Relaxed structures from a DFT study of Al on In's site at the P core of the 30° Shockley partial in InP (F-43m)

They can include metastable forms and reference structures, such as a clean host or a free molecule. Learned potentials proposed many of the starting structures, and made any amorphous part.

The defect in the dipole's cell (AlIn287P288, charge -2), relaxed in r2SCAN:
576
Lattice="22.3452 -20.4671 0.9988 21.172 20.4671 -0.9253 0 0 16.707" pbc="T T T"
P 13.01 9.784 -0.408
In 27.552 7.221 -0.255
P 27.52 9.778 -0.256
In 15.437 10.628 -0.277
In 29.914 10.649 -0.338
P 15.467 13.191 -0.251
P 17.886 6.352 -0.226
P 25.146 6.374 -0.197
In 20.304 7.206 -0.194
P 20.283 9.767 -0.208
In 22.695 10.621 -0.203
P 22.701 13.179 -0.162
In 17.891 14.04 -0.173
In 25.107 14.033 -0.196
In 17.949 3.792 -0.148
In 25.22 3.819 -0.137
P 17.966 16.599 -0.076
P 25.137 16.589 -0.11
In 20.39 17.468 -0.053
Al 15.809 0.428 0.027
In 22.938 0.413 0.02
P 13.626 -0.435 0.133
In 27.997 -2.98 0.232
In 13.569 -3.003 0.289
P 32.977 -3.74 0.366
In 11.189 -6.553 0.487
In 32.95 -6.322 0.481
P 11.247 -4.034 0.493
P 8.749 -7.275 0.623
In 6.355 -3.006 0.742
In 35.417 -2.927 0.849
P 6.418 -0.443 0.873
In 4.079 0.466 0.996
P 42.963 -0.44 1.104
In 40.569 0.424 1.169
P 4.409 3.003 1.246
P 35.62 -0.394 1.28
In 6.864 3.832 1.307
P 6.923 6.391 1.418
In 35.926 3.885 1.521
P 10.008 -0.636 1.627
P 35.969 6.437 1.561
In 9.363 7.207 1.615
P 11.897 2.923 1.718
P 33.521 3.125 1.69
In 31.147 7.287 1.704
P 31.133 9.833 1.733
In 11.799 10.67 1.662
In 14.323 3.787 1.834
P 14.256 6.352 1.754
P 28.764 6.386 1.827
In 16.671 7.22 1.849
P 16.657 9.78 1.821
In 26.315 10.628 1.839
In 28.827 3.825 1.888
P 21.528 6.374 1.902
In 23.938 7.223 1.891
P 23.907 9.779 1.882
In 19.076 10.628 1.878
P 19.094 13.187 1.918
P 26.311 13.184 1.877
In 21.508 14.042 1.935
P 31.262 -0.454 1.975
P 16.874 -0.376 2.044
P 19.192 2.976 1.959
P 26.428 2.969 1.955
In 21.602 3.819 1.968
P 21.57 16.601 2.031
In 23.982 17.468 2.003
P 24.172 -0.441 2.106
In 12.279 0.416 2.127
In 19.305 0.425 2.106
In 26.573 0.415 2.07
P 19.53 -17.482 2.3
In 21.936 -16.618 2.252
P 22.004 -14.059 2.337
In 24.422 -13.209 2.342
In 21.994 -6.389 2.337
P 21.927 -3.835 2.261
In 24.341 -2.992 2.267
In 17.089 -2.937 2.271
In 33.507 0.658 2.334
In 17.199 -13.192 2.4
P 17.201 -10.638 2.428
P 24.443 -10.649 2.371
In 19.608 -9.789 2.377
In 26.866 -9.806 2.414
P 19.581 -7.232 2.357
P 26.855 -7.246 2.382
In 14.757 -6.397 2.448
P 14.712 -3.842 2.403
P 29.231 -3.837 2.353
In 31.653 -2.953 2.391
In 29.279 -6.395 2.457
In 9.977 -3.095 2.48
P 31.728 -10.682 2.557
In 12.377 -9.816 2.569
P 12.362 -7.266 2.611
P 34.165 -7.219 2.597
In 7.539 -6.432 2.72
In 36.599 -6.4 2.826
P 7.571 -3.882 2.78
In 7.851 0.426 2.81
P 36.659 -3.839 2.919
In 39.106 -3.009 3.019
P 2.982 -0.439 3.101
P 39.371 -0.459 3.239
In 0.593 0.436 3.162
In 36.98 0.373 3.35
P 8.141 2.93 3.377
P 37.098 2.959 3.573
P 10.589 6.311 3.724
In 34.775 7.269 3.667
In 10.6 3.725 3.751
In 32.38 3.985 3.807
P 32.345 6.514 3.796
In 13.011 7.197 3.825
P 13.013 9.776 3.766
In 29.927 10.658 3.833
In 27.557 7.237 3.916
P 27.526 9.792 3.919
In 15.435 10.634 3.899
P 15.458 13.199 3.926
P 15.535 2.974 3.98
P 30.036 2.966 3.963
In 17.959 3.819 4.031
In 25.22 3.821 4.037
P 17.894 6.376 3.951
P 25.153 6.378 3.977
In 20.312 7.222 3.985
P 20.291 9.781 3.968
In 22.704 10.634 3.974
P 22.718 13.193 4.013
In 17.883 14.04 4.008
In 25.128 14.052 3.98
In 30.122 0.386 4.105
P 22.819 2.969 4.064
P 17.946 16.599 4.113
P 25.196 16.613 4.063
In 20.367 17.463 4.128
P 27.73 -0.451 4.195
P 20.554 -0.433 4.186
In 15.668 0.425 4.187
In 22.955 0.417 4.177
P 23.131 -17.472 4.339
In 25.553 -16.612 4.342
In 20.712 -2.982 4.34
In 18.317 -16.628 4.397
P 25.629 -14.054 4.434
In 20.795 -13.206 4.431
P 23.206 -7.24 4.434
In 18.371 -6.374 4.44
P 18.304 -3.815 4.358
P 25.563 -3.844 4.375
In 27.984 -2.994 4.417
P 13.234 -0.436 4.356
P 18.388 -14.065 4.475
In 28.056 -13.208 4.499
P 20.81 -10.645 4.463
P 28.091 -10.644 4.514
In 16.002 -9.796 4.528
In 23.225 -9.798 4.456
P 15.976 -7.245 4.519
In 25.626 -6.4 4.46
P 32.99 -3.729 4.54
In 13.481 -2.982 4.472
P 13.603 -10.655 4.624
In 30.521 -9.795 4.626
P 30.533 -7.221 4.565
In 11.118 -6.356 4.673
In 32.955 -6.314 4.657
P 11.065 -3.767 4.692
P 8.736 -7.257 4.799
In 6.441 -2.998 4.911
In 35.457 -2.97 5.02
P 6.746 -0.44 5.001
In 4.301 0.427 5.139
In 33.594 0.652 5.131
P 42.885 -0.443 5.291
In 40.495 0.428 5.371
P 4.447 2.983 5.413
P 35.841 -0.47 5.485
In 6.889 3.817 5.462
P 6.936 6.381 5.582
In 35.954 3.894 5.68
P 35.978 6.443 5.743
In 9.371 7.206 5.783
In 11.801 10.667 5.833
P 11.848 2.882 5.924
P 33.566 3.103 5.864
P 14.238 6.358 5.945
In 31.139 7.296 5.902
P 31.128 9.839 5.914
In 14.277 3.792 6.043
In 28.816 3.829 6.03
P 28.757 6.389 6
In 16.663 7.217 6.027
P 16.655 9.779 5.996
In 26.313 10.622 6.017
P 19.197 2.974 6.13
P 26.42 2.969 6.129
In 21.606 3.821 6.144
P 21.532 6.376 6.077
In 23.942 7.221 6.066
P 23.906 9.777 6.058
In 19.075 10.627 6.054
P 19.098 13.186 6.09
P 26.302 13.175 6.06
In 21.512 14.044 6.107
P 31.469 -0.382 6.18
P 21.578 16.603 6.195
In 23.988 17.478 6.161
P 16.961 -0.431 6.26
P 24.137 -0.444 6.292
In 19.357 0.423 6.265
In 26.53 0.414 6.267
In 21.921 -16.613 6.431
P 21.919 -3.834 6.443
In 17.1 -2.981 6.448
In 24.333 -2.993 6.447
P 19.512 -17.479 6.476
P 21.999 -14.054 6.514
In 24.415 -13.197 6.52
P 24.444 -10.638 6.547
P 19.574 -7.225 6.535
In 21.989 -6.389 6.517
P 14.711 -3.858 6.532
P 29.259 -3.814 6.528
In 17.207 -13.188 6.577
P 17.203 -10.634 6.613
In 19.608 -9.782 6.555
In 26.869 -9.796 6.595
P 26.865 -7.234 6.559
In 14.757 -6.41 6.605
In 29.291 -6.377 6.634
In 31.684 -2.908 6.569
In 12.096 0.39 6.552
P 31.731 -10.685 6.732
In 12.375 -9.825 6.705
P 12.36 -7.278 6.701
P 34.163 -7.223 6.773
In 7.53 -6.449 6.908
In 9.931 -3.089 6.917
In 36.596 -6.404 7.015
P 7.533 -3.904 7.002
P 36.648 -3.845 7.127
In 39.087 -2.995 7.208
P 3.007 -0.426 7.192
In 7.69 0.444 7.236
In 0.611 0.436 7.279
P 39.313 -0.442 7.462
In 36.922 0.452 7.605
P 8.091 2.965 7.58
P 9.937 -0.627 7.76
P 37.101 3.008 7.764
In 34.761 7.28 7.843
In 10.566 3.74 7.94
P 10.579 6.322 7.905
P 13.01 9.788 7.946
In 32.365 3.901 7.954
P 32.352 6.455 7.963
In 13.001 7.213 8.01
In 29.91 10.642 8.015
P 15.565 2.97 8.15
P 29.999 3 8.129
P 17.902 6.386 8.126
In 27.551 7.218 8.098
P 20.289 9.782 8.146
P 27.515 9.774 8.098
In 15.438 10.63 8.077
P 15.468 13.193 8.103
In 30.173 0.451 8.208
P 22.816 2.966 8.244
In 17.974 3.833 8.2
In 25.221 3.818 8.217
P 25.146 6.373 8.157
In 20.318 7.226 8.16
In 22.701 10.628 8.151
P 22.702 13.185 8.192
In 17.892 14.042 8.181
In 25.108 14.036 8.157
P 25.134 16.591 8.243
P 27.777 -0.434 8.341
P 17.968 16.6 8.277
In 20.391 17.469 8.3
P 20.53 -0.431 8.393
In 15.857 0.435 8.387
In 22.936 0.413 8.375
P 23.137 -17.474 8.502
In 25.561 -16.614 8.5
P 25.572 -3.835 8.549
In 20.698 -2.982 8.522
P 13.52 -0.484 8.491
In 18.331 -16.618 8.584
P 25.632 -14.056 8.599
In 20.798 -13.198 8.611
P 20.813 -10.637 8.64
In 23.229 -9.793 8.634
P 23.21 -7.235 8.61
In 18.36 -6.383 8.627
In 25.631 -6.392 8.634
P 18.291 -3.827 8.556
In 13.548 -3.036 8.645
In 27.994 -2.979 8.585
P 18.393 -14.057 8.655
In 28.063 -13.222 8.665
P 28.093 -10.655 8.688
In 15.984 -9.795 8.706
P 15.955 -7.239 8.699
P 30.53 -7.227 8.742
P 32.978 -3.743 8.72
P 13.575 -10.631 8.802
In 30.521 -9.802 8.802
In 11.178 -6.566 8.841
In 32.953 -6.325 8.835
P 11.225 -4.051 8.85
P 8.739 -7.285 8.977
In 6.351 -3.003 9.096
In 35.418 -2.928 9.203
P 6.396 -0.441 9.233
In 4.062 0.468 9.352
P 42.965 -0.439 9.457
In 40.57 0.424 9.522
P 35.622 -0.394 9.634
P 4.405 3.004 9.601
In 6.862 3.831 9.661
P 6.923 6.389 9.773
In 35.927 3.885 9.874
P 35.969 6.437 9.915
P 9.973 -0.638 10.014
P 33.522 3.126 10.044
In 9.365 7.204 9.97
In 11.8 10.666 10.02
P 11.896 2.919 10.073
P 14.25 6.376 10.118
In 31.146 7.285 10.058
P 31.131 9.83 10.087
In 14.307 3.817 10.205
In 28.827 3.824 10.242
P 28.763 6.384 10.182
In 16.673 7.225 10.205
In 23.94 7.223 10.246
P 16.657 9.784 10.176
P 23.907 9.779 10.236
In 19.077 10.631 10.233
In 26.314 10.626 10.193
P 26.307 13.182 10.231
P 31.263 -0.455 10.328
P 19.19 2.973 10.309
P 26.428 2.968 10.31
In 21.6 3.82 10.322
P 21.53 6.375 10.256
P 19.094 13.19 10.273
In 21.508 14.044 10.29
In 26.568 0.414 10.424
P 21.569 16.602 10.385
In 23.981 17.469 10.358
P 24.164 -0.44 10.467
In 12.248 0.408 10.498
In 19.342 0.424 10.491
In 21.936 -16.617 10.604
P 21.922 -3.833 10.617
In 24.337 -2.991 10.622
P 16.942 -0.424 10.558
P 19.53 -17.482 10.653
P 22.004 -14.058 10.689
In 24.422 -13.208 10.694
P 24.443 -10.648 10.723
In 19.606 -9.783 10.732
P 19.576 -7.225 10.717
P 26.855 -7.246 10.734
In 21.99 -6.388 10.692
P 29.231 -3.837 10.706
In 17.102 -2.976 10.654
In 31.653 -2.954 10.743
In 33.508 0.658 10.685
In 17.2 -13.192 10.754
P 17.201 -10.638 10.782
In 26.866 -9.806 10.766
In 14.753 -6.407 10.801
In 29.279 -6.395 10.809
P 14.712 -3.853 10.757
In 9.966 -3.102 10.838
P 31.73 -10.686 10.913
In 12.376 -9.821 10.923
P 12.358 -7.273 10.964
P 34.166 -7.223 10.953
In 7.535 -6.436 11.073
P 7.562 -3.887 11.135
In 36.6 -6.401 11.181
In 7.826 0.427 11.171
P 36.66 -3.84 11.273
In 39.107 -3.01 11.373
P 2.976 -0.438 11.461
In 0.588 0.436 11.519
P 39.372 -0.459 11.593
In 36.981 0.373 11.704
P 8.135 2.929 11.734
P 37.099 2.958 11.927
In 34.775 7.268 12.021
In 10.597 3.719 12.104
P 10.588 6.306 12.082
P 13.012 9.774 12.128
In 32.38 3.985 12.16
P 32.345 6.514 12.151
In 13.01 7.194 12.197
In 29.927 10.657 12.187
P 15.533 2.964 12.333
P 30.036 2.967 12.317
P 17.893 6.371 12.305
P 25.153 6.378 12.332
In 20.31 7.219 12.338
In 27.556 7.236 12.271
P 20.29 9.778 12.322
P 27.526 9.792 12.273
In 15.434 10.631 12.256
In 22.703 10.632 12.328
P 15.458 13.196 12.282
In 25.127 14.051 12.334
P 22.816 2.967 12.417
In 17.956 3.814 12.38
In 25.217 3.82 12.39
P 22.718 13.192 12.367
In 17.882 14.039 12.364
P 25.194 16.612 12.418
P 27.73 -0.452 12.547
In 22.954 0.415 12.547
In 30.121 0.386 12.456
P 17.946 16.598 12.468
In 20.367 17.463 12.483
P 20.553 -0.436 12.581
In 15.662 0.422 12.629
P 23.128 -17.472 12.692
In 25.55 -16.611 12.695
P 25.563 -3.845 12.728
In 20.711 -2.986 12.702
P 13.227 -0.443 12.719
In 18.317 -16.628 12.75
P 18.388 -14.065 12.829
P 25.628 -14.053 12.787
In 20.795 -13.206 12.783
P 20.81 -10.645 12.815
In 23.226 -9.799 12.808
P 23.205 -7.241 12.786
In 18.371 -6.375 12.811
In 25.626 -6.401 12.812
P 18.303 -3.817 12.751
In 13.481 -2.99 12.823
In 27.983 -2.994 12.77
In 28.055 -13.208 12.852
P 28.09 -10.645 12.867
In 16.002 -9.798 12.882
P 15.975 -7.247 12.874
P 30.533 -7.221 12.917
P 32.99 -3.729 12.893
P 13.603 -10.656 12.979
In 30.52 -9.796 12.979
In 11.116 -6.362 13.025
In 32.954 -6.314 13.01
P 11.065 -3.774 13.043
P 8.734 -7.258 13.152
In 6.437 -3 13.265
In 35.457 -2.97 13.373
P 6.738 -0.441 13.362
In 4.296 0.429 13.497
In 33.593 0.651 13.484
P 42.884 -0.444 13.649
In 40.494 0.428 13.726
P 35.84 -0.471 13.837
P 4.443 2.985 13.767
In 6.884 3.819 13.815
P 6.933 6.382 13.936
In 35.954 3.894 14.033
P 35.978 6.443 14.097
In 9.368 7.207 14.137
P 33.566 3.103 14.217
In 11.798 10.67 14.19
P 11.853 2.879 14.281
P 14.242 6.328 14.311
In 31.14 7.298 14.257
P 31.13 9.841 14.268
In 14.293 3.755 14.417
In 28.815 3.831 14.383
P 21.528 6.371 14.431
P 28.758 6.391 14.354
In 16.66 7.205 14.383
In 23.938 7.22 14.42
P 16.653 9.768 14.351
P 23.906 9.776 14.412
In 19.073 10.62 14.408
In 26.313 10.622 14.371
P 19.097 13.181 14.445
P 26.304 13.176 14.414
P 31.468 -0.382 14.532
P 19.189 2.971 14.482
P 26.419 2.969 14.483
In 21.6 3.815 14.496
In 21.511 14.041 14.461
P 21.577 16.6 14.55
In 23.987 17.476 14.516
In 19.32 0.422 14.646
In 26.536 0.415 14.621
P 24.145 -0.447 14.651
P 19.511 -17.48 14.83
In 21.921 -16.614 14.785
P 21.924 -3.839 14.8
In 24.336 -2.996 14.802
In 17.087 -2.949 14.829
P 16.892 -0.383 14.767
P 21.998 -14.055 14.867
In 17.207 -13.189 14.93
In 24.414 -13.198 14.873
P 24.444 -10.64 14.9
In 19.61 -9.788 14.91
In 26.868 -9.796 14.947
P 19.579 -7.232 14.896
P 26.865 -7.234 14.911
In 21.992 -6.393 14.872
P 14.71 -3.857 14.886
P 29.259 -3.814 14.88
In 31.683 -2.908 14.921
In 12.138 0.4 14.924
P 17.203 -10.635 14.967
In 14.76 -6.41 14.96
In 29.291 -6.377 14.986
P 31.729 -10.684 15.086
In 12.377 -9.823 15.06
P 12.362 -7.275 15.054
P 34.162 -7.221 15.127
In 7.533 -6.448 15.263
In 9.939 -3.096 15.267
In 36.595 -6.404 15.369
P 7.539 -3.902 15.355
P 36.647 -3.845 15.48
In 39.086 -2.995 15.562
P 3.009 -0.428 15.55
In 0.613 0.436 15.636
In 7.705 0.45 15.582
P 39.311 -0.442 15.816
P 8.095 2.97 15.931
In 36.919 0.453 15.959
P 9.966 -0.623 16.087
P 37.1 3.009 16.117
In 34.761 7.281 16.197
In 10.569 3.743 16.293
In 32.365 3.901 16.307
P 10.578 6.324 16.258
P 32.353 6.456 16.316
In 13.004 7.208 16.364
P 15.568 2.818 16.515
P 29.998 3 16.481
In 30.176 0.452 16.562
P 22.814 2.966 16.596
P 20.535 -0.435 16.744
P 27.781 -0.434 16.694
P 23.136 -17.474 16.857
In 18.33 -16.618 16.938
In 25.56 -16.615 16.855
P 18.294 -3.828 16.91
P 25.576 -3.837 16.903
In 20.701 -2.985 16.874
P 18.393 -14.057 17.009
P 25.63 -14.057 16.953
In 20.799 -13.202 16.965
In 28.061 -13.221 17.02
P 28.09 -10.654 17.041
P 20.816 -10.643 16.994
In 23.231 -9.796 16.988
P 23.214 -7.238 16.964
In 18.361 -6.385 16.981
In 25.634 -6.394 16.988
In 15.985 -9.794 17.059
P 15.956 -7.238 17.054
P 30.529 -7.226 17.095
P 13.576 -10.63 17.156
In 30.518 -9.8 17.155
